We ran DFT-LDA on digallium pentatelluride [No. 87] and found that its electron effective mass m* is 0.18 m₀.
When IrSbTe [No. 198] (+1% biaxial strain in the (111) plane) is calculated with DFT (PBEsol), the electron effective mass m* is 0.69 m₀.
We ran hybrid DFT (HSE06) on Bi<sub>2</sub>SrO<sub>6</sub> [No. 162] (at 5 GPa) and found that its electron effective mass m* is 0.40 m₀.
We ran PBEsol+D3 on C<sub>6</sub>H<sub>6</sub>Se<sub>6</sub> [No. 14] and found that its electron effective mass m* is 2.03 m₀.
When GaLiK<sub>2</sub>F<sub>6</sub> [No. 225] is calculated with DFT (r2SCAN), the electron effective mass m* is 0.69 m₀.
When C<sub>4</sub>H<sub>2</sub>N<sub>4</sub>S<sub>4</sub> [No. 15] (at 6 GPa) is calculated with DFT-LDA (remark: doubtful), the electron effective mass m* is 1.59 m₀.
We ran v2-sregTM on AlInB<sub>2</sub>N<sub>4</sub> [No. 121] and found that its electron effective mass m* is 0.34 m₀.
We ran hybrid DFT (HSE06) on delafossite copper(I) gallium oxide [No. 166] and found that its electron effective mass m* is 0.46 m₀.
We ran hybrid DFT (HSE06) on Bi<sub>2</sub>LiK<sub>2</sub>Rb<sub>3</sub> [No. 166] and found that its electron effective mass m* is 0.11 m₀.
We ran DFT-LDA on C<sub>10</sub>H<sub>4</sub>N<sub>4</sub>S<sub>4</sub> [No. 14] (at 4 GPa) and found that its electron effective mass m* is 2.75 m₀.
We ran DFT (PBEsol) on TiHfCa<sub>2</sub>O<sub>6</sub> [No. 87] (at 6 GPa) (remark: doubtful) and found that its electron effective mass m* is 1.04 m₀.
We ran BEEF-vdW on Ni<sub>3</sub>Ba<sub>2</sub>O<sub>8</sub> [No. 12] and found that its electron effective mass m* is 2.02 m₀.
We ran DFT (r2SCAN) on Al2Ga4SbPAs4 [Cm] and found that its electron effective mass m* is 0.10 m₀.
We ran DFT (PBEsol) on BiBa<sub>2</sub>KO<sub>5</sub> [No. 71] (-1.5% biaxial strain in the (010) plane) and found that its electron effective mass m* is 0.73 m₀.
We ran rVV10 on COTe [No. 160] (+2% uniaxial strain along [11-20]) (remark: doubtful) and found that its electron effective mass m* is 0.95 m₀.
We ran DFT (r2SCAN) on SrGeCl<sub>6</sub> [No. 166] and found that its electron effective mass m* is 0.41 m₀.
When Al3In2P2Sb3 [Cm] (on the lattice of Al3In2As2Sb3) is calculated with optB88-vdW, the electron effective mass m* is 0.06 m₀.
When C<sub>4</sub>Cl<sub>6</sub>Ge<sub>2</sub>O<sub>4</sub>Ru [No. 14] (at 2 GPa) is calculated with optPBE-vdW (remark: doubtful), the electron effective mass m* is 7.16 m₀.
We ran vdW-DF-C09 on C<sub>15</sub>H<sub>15</sub>N<sub>3</sub>O<sub>2</sub> [No. 2] (at 2 GPa) and found that its electron effective mass m* is 2.44 m₀.
We ran r²SCAN+D3(BJ) on lithium gallium nitride [No. 206] (-2% biaxial strain in the (110) plane) and found that its electron effective mass m* is 0.37 m₀.
We ran DFT (PBEsol) on bismuth tungsten oxide [No. 12] (-3% biaxial strain in the (100) plane, other dimensions held) and found that its electron effective mass m* is 1.51 m₀.
We ran DFT-LDA on germanium(IV) selenide [No. 122] (remark: doubtful: it relaxed to a cell whose proportions differ from the given one's by over 8%) and found that its electron effective mass m* is 0.44 m₀.
When Na2AlH5 [P4/mmm] is calculated with hybrid DFT (HSE06), the electron effective mass m* is 0.44 m₀.
When AgMg<sub>2</sub>Br<sub>5</sub> [No. 63] is calculated with vdW-DF2, the electron effective mass m* is 0.30 m₀.
When silicon(IV) oxide [No. 87] (on the lattice of GeO2) is calculated with DFT (r2SCAN), the electron effective mass m* is 0.38 m₀. Measurements on SiO2 (amorphous) find an electron mass of 0.5 m_e (film, tunnelling effective mass, thermally grown thin oxide, Fowler-Nordheim tunnelling).
When yttrium orthoniobate [No. 115] is calculated with MGGAC (remark: doubtful), the electron effective mass m* is 0.71 m₀.
We ran hybrid DFT (HSE06) on alpha-dimagnesium tricarbide (+1% biaxial strain in the (001) plane) and found that its electron effective mass m* is 0.44 m₀.
When Ag<sub>2</sub>MgSiS<sub>2</sub>Se<sub>2</sub> [No. 5] is calculated with DFT (PBEsol), the electron effective mass m* is 0.17 m₀.
When Ga<sub>2</sub>BPAs<sub>2</sub> [No. 44] (+3% biaxial strain in the (001) plane) is calculated with r²SCAN+D3(BJ), the electron effective mass m* is 0.30 m₀.
We ran hybrid DFT (HSE06) on RuAsSe [P21/c] (on the lattice of FeAsSe) and found that its electron effective mass m* is 1.98 m₀.
We ran OFR2 on Sr4MgTe5 [I4/mmm] and found that its electron effective mass m* is 0.39 m₀.
When CdSnMg<sub>2</sub>Se<sub>4</sub> [No. 12] is calculated with DFT (r2SCAN), the electron effective mass m* is 0.28 m₀.